{"formula": "Hg5O2", "sg": "P-1", "case": "temperature: 600, doping: 20", "xc": "r2SCAN", "two-signed thermopower at 600 K [μV/K]": 0}
{"formula": "RbPbSb", "sg": "Imm2", "case": "temperature: 600, doping: 20", "xc": "r2SCAN", "two-signed thermopower at 600 K [μV/K]": 371, "thermoelectric power factor (PF) along the most favorable axis divided by that of an untextured polycrystal, for holes": 2.99}